{"compound": "Mg2O4Pt", "space_group": "Pbam", "method": "GGA-PBEsol", "shear modulus (VRH average) [GPa]": 74.68, "aggregate Young's modulus Y (VRH) [GPa]": 194.5, "Poisson's ratio from the Hill-averaged bulk and shear moduli": 0.302, "polycrystalline longitudinal elastic wave velocity vl [km s⁻¹]": 6.069, "isotropic aggregate VS [km s⁻¹]": 3.231}
{"compound": "NbRuSi2", "space_group": "P4/nmm", "method": "PET-OMat-S (machine-learned potential)", "shear modulus (VRH average) [GPa]": 93.09, "aggregate Young's modulus Y (VRH) [GPa]": 233.1, "C11 [GPa]": 245.0, "C12 [GPa]": 107.0, "C13 [GPa]": 113.1, "C33 [GPa]": 254.4}
{"compound": "GaY2Zn", "space_group": "Amm2", "method": "PET-MAD-S 1.6 (machine-learned potential)", "shear modulus (VRH average) [GPa]": 24.09, "aggregate Young's modulus Y (VRH) [GPa]": 63.51, "Poisson's ratio from the Hill-averaged bulk and shear moduli": 0.318, "polycrystalline longitudinal elastic wave velocity vl [km s⁻¹]": 4.074, "isotropic aggregate VS [km s⁻¹]": 2.103, "ΘD (elastic) [K]": 243.5}
{"compound": "AlMo2RhRu4", "space_group": "R-3m", "method": "MACE-MPA-0 (machine-learned potential)", "shear modulus (VRH average) [GPa]": 90.79, "aggregate Young's modulus Y (VRH) [GPa]": 247.9, "C11 [GPa]": 506.3, "C12 [GPa]": 287.3, "C13 [GPa]": 175.1, "C33 [GPa]": 489.9}
{"compound": "MgPt2Sb2Y", "space_group": "P-4m2", "method": "PET-OMAD-S (machine-learned potential)", "shear modulus (VRH average) [GPa]": 39.88, "aggregate Young's modulus Y (VRH) [GPa]": 105.9, "max. Γ phonon freq. (computed cell) [cm-1]": 225.7, "excess enthalpy over a mechanical mixture of F-43m MgPtSb and F-43m YPtSb [meV atom⁻¹]": 37.96, "Poisson's ratio from the Hill-averaged bulk and shear moduli": 0.327, "polycrystalline longitudinal elastic wave velocity vl [km s⁻¹]": 4.070}
{"compound": "YScSe2", "space_group": "R-3m", "method": "PET-MAD-S 1.6 (machine-learned potential)", "shear modulus (VRH average) [GPa]": 37.43, "aggregate Young's modulus Y (VRH) [GPa]": 96.92, "C11 [GPa]": 125.1, "C12 [GPa]": 43.86, "C13 [GPa]": 65.73, "C33 [GPa]": 108.0}
{"compound": "CsSbTe2", "space_group": "R3m", "method": "PET-OMat-S (machine-learned potential)", "shear modulus (VRH average) [GPa]": 11.18, "aggregate Young's modulus Y (VRH) [GPa]": 28.75, "C11 [GPa]": 33.08, "C12 [GPa]": 12.68, "C13 [GPa]": 17.57, "C33 [GPa]": 42.50}
{"compound": "AsB5N4", "space_group": "I-4", "method": "PET-MAD-S 1.6+D3(BJ) (machine-learned potential)", "shear modulus (VRH average) [GPa]": 276.4, "aggregate Young's modulus Y (VRH) [GPa]": 623.1, "C11 [GPa]": 619.7, "C12 [GPa]": 81.10, "C13 [GPa]": 132.3, "C33 [GPa]": 576.8}
{"compound": "GaIn3N7Sc3", "space_group": "R3m", "method": "PET-OMAD-S (machine-learned potential)", "shear modulus (VRH average) [GPa]": 103.7, "aggregate Young's modulus Y (VRH) [GPa]": 263.2, "C11 [GPa]": 349.7, "C12 [GPa]": 135.6, "C13 [GPa]": 97.31, "C33 [GPa]": 353.4}
{"compound": "BaISe", "space_group": "Immm", "method": "GGA-PBEsol", "shear modulus (VRH average) [GPa]": 7.03, "aggregate Young's modulus Y (VRH) [GPa]": 18.86, "Poisson's ratio from the Hill-averaged bulk and shear moduli": 0.341, "polycrystalline longitudinal elastic wave velocity vl [km s⁻¹]": 2.455, "isotropic aggregate VS [km s⁻¹]": 1.205}
{"compound": "CoGaRuZr", "space_group": "F-43m", "method": "HSE", "shear modulus (VRH average) [GPa]": 115.9, "aggregate Young's modulus Y (VRH) [GPa]": 291.7, "C11 [GPa]": 346.5, "C12 [GPa]": 128.8, "C44 [GPa]": 120.8, "Poisson's ratio from the Hill-averaged bulk and shear moduli": 0.259}
{"compound": "BiBrCaSr", "space_group": "R3m", "method": "PET-MAD-S 1.6+D3(BJ) (machine-learned potential)", "shear modulus (VRH average) [GPa]": 14.50, "aggregate Young's modulus Y (VRH) [GPa]": 36.47, "C11 [GPa]": 45.14, "C12 [GPa]": 18.14, "C13 [GPa]": 14.91, "C33 [GPa]": 40.34}
{"compound": "Ba3GeS5", "space_group": "P-43m", "method": "MACE-MPA-0 (machine-learned potential)", "shear modulus (VRH average) [GPa]": 12.61, "aggregate Young's modulus Y (VRH) [GPa]": 34.27, "C11 [GPa]": 53.57, "C12 [GPa]": 34.06, "C44 [GPa]": 14.96, "max. Γ phonon freq. (computed cell) [cm-1]": 365.1}
{"compound": "Be2PbSb4Sn", "space_group": "I-4", "method": "PET-OMAD-S (machine-learned potential)", "shear modulus (VRH average) [GPa]": 23.56, "aggregate Young's modulus Y (VRH) [GPa]": 60.86, "max. Γ phonon freq. (computed cell) [cm-1]": 497.6, "excess enthalpy over a mechanical mixture of I-42d BeSnSb2 and I-42d BePbSb2 [meV atom⁻¹]": 0.667, "Poisson's ratio from the Hill-averaged bulk and shear moduli": 0.292, "polycrystalline longitudinal elastic wave velocity vl [km s⁻¹]": 3.607}
{"compound": "C2TaY", "space_group": "R-3m", "method": "PET-OMat-S (machine-learned potential)", "shear modulus (VRH average) [GPa]": 147.8, "aggregate Young's modulus Y (VRH) [GPa]": 357.3, "C11 [GPa]": 398.4, "C12 [GPa]": 104.8, "C13 [GPa]": 116.1, "C33 [GPa]": 373.5}
{"compound": "Tl2PdO2", "space_group": "Cmc21", "method": "GGA-PBEsol", "shear modulus (VRH average) [GPa]": 11.57, "aggregate Young's modulus Y (VRH) [GPa]": 30.65, "Poisson's ratio from the Hill-averaged bulk and shear moduli": 0.324, "polycrystalline longitudinal elastic wave velocity vl [km s⁻¹]": 2.148, "isotropic aggregate VS [km s⁻¹]": 1.095, "ΘD (elastic) [K]": 137.3}
{"compound": "ordered TiW0.5Mo0.5C2", "space_group": "P2/m", "method": "PET-MAD-S 1.6 (machine-learned potential)", "shear modulus (VRH average) [GPa]": 150.4, "aggregate Young's modulus Y (VRH) [GPa]": 378.6, "Poisson's ratio from the Hill-averaged bulk and shear moduli": 0.259, "polycrystalline longitudinal elastic wave velocity vl [km s⁻¹]": 7.327, "isotropic aggregate VS [km s⁻¹]": 4.179, "ΘD (elastic) [K]": 637.4}
{"compound": "ordered LiScSe1.5Te0.5", "space_group": "C2", "method": "PET-MAD-S 1.6 (machine-learned potential)", "shear modulus (VRH average) [GPa]": 8.85, "aggregate Young's modulus Y (VRH) [GPa]": 24.12, "Poisson's ratio from the Hill-averaged bulk and shear moduli": 0.363, "polycrystalline longitudinal elastic wave velocity vl [km s⁻¹]": 3.451, "isotropic aggregate VS [km s⁻¹]": 1.601, "ΘD (elastic) [K]": 176.5}
{"compound": "LaLi2Te4Y", "space_group": "P2/m", "method": "PET-MAD-S 1.6 (machine-learned potential)", "shear modulus (VRH average) [GPa]": 17.31, "aggregate Young's modulus Y (VRH) [GPa]": 44.02, "Poisson's ratio from the Hill-averaged bulk and shear moduli": 0.272, "polycrystalline longitudinal elastic wave velocity vl [km s⁻¹]": 3.258, "isotropic aggregate VS [km s⁻¹]": 1.824, "ΘD (elastic) [K]": 194.5}
{"compound": "ordered ZrTiSi0.75Ge0.25", "space_group": "I4mm", "method": "PET-OMAD-S (machine-learned potential)", "shear modulus (VRH average) [GPa]": 58.01, "aggregate Young's modulus Y (VRH) [GPa]": 150.2, "max. Γ phonon freq. (computed cell) [cm-1]": 341.0, "excess enthalpy over a mechanical mixture of P4/nmm ZrTiSi and P4/nmm ZrTiGe [meV atom⁻¹]": 0.064, "Poisson's ratio from the Hill-averaged bulk and shear moduli": 0.295, "polycrystalline longitudinal elastic wave velocity vl [km s⁻¹]": 5.914}
{"compound": "ordered Mg0.5Cd0.5AgScTe3", "space_group": "P1", "method": "PET-OMat-S (machine-learned potential)", "shear modulus (VRH average) [GPa]": 6.06, "aggregate Young's modulus Y (VRH) [GPa]": 17.20, "max. Γ phonon freq. (computed cell) [cm-1]": 241.5, "excess enthalpy over a mechanical mixture of Cm MgAgScTe3 and Cm CdAgScTe3 [meV atom⁻¹]": 0.157, "Poisson's ratio from the Hill-averaged bulk and shear moduli": 0.419, "polycrystalline longitudinal elastic wave velocity vl [km s⁻¹]": 3.020}
{"compound": "Hg6MgSe5Te2", "space_group": "R3m", "method": "MACE-MPA-0 (machine-learned potential)", "shear modulus (VRH average) [GPa]": 13.96, "aggregate Young's modulus Y (VRH) [GPa]": 37.36, "C11 [GPa]": 62.88, "C12 [GPa]": 29.95, "C13 [GPa]": 23.82, "C33 [GPa]": 64.31}
{"compound": "HgZn3SSe3", "space_group": "Cm", "method": "Stillinger-Weber (force field)", "shear modulus (VRH average) [GPa]": 28.01, "aggregate Young's modulus Y (VRH) [GPa]": 74.02, "Poisson's ratio from the Hill-averaged bulk and shear moduli": 0.322, "polycrystalline longitudinal elastic wave velocity vl [km s⁻¹]": 4.239, "isotropic aggregate VS [km s⁻¹]": 2.174, "ΘD (elastic) [K]": 253.8}
{"compound": "BCsN2Na2", "space_group": "I4/mmm", "method": "PBEsol+D3(BJ)", "shear modulus (VRH average) [GPa]": 24.32, "aggregate Young's modulus Y (VRH) [GPa]": 63.06, "C11 [GPa]": 90.03, "C12 [GPa]": 32.35, "C13 [GPa]": 36.09}